DFT results

Task: estimate the HSE06 hybrid DFT result for Al-site Si paired with a H interstitial in alpha-aluminium oxide (net magnetization 0 μB (q = +2), 1 μB (q = +1)) (remark: it has rearranged away from the named sites; one charge is never the lowest (negative U); the pair isn't bound at some charges; from an extrapolated curve; such values missed their lab check).
Answer: relaxation energy (charge +1, from the geometry of charge +2) 4.28 eV

Task: estimate the DD-r²SCAN result for a Rh interstitial in zinc blende gallium(III) arsenide (space group F-43m, cubic) (net magnetization 2 μB (q = +1), 1 μB (q = 0)) (remark: such values missed their lab check).
Answer: relaxation energy (charge +1, from the geometry of charge 0) 0.24 eV, Huang Rhys factor (charge +1, from the geometry of charge 0) 20, effective phonon energy (charge +1, along the +1/0 configuration coordinate) 11 meV, relaxation energy (charge 0, from the geometry of charge +1) 0.15 eV, Huang Rhys factor (charge 0, from the geometry of charge +1) 14 and effective phonon energy (charge 0, along the +1/0 configuration coordinate) 10 meV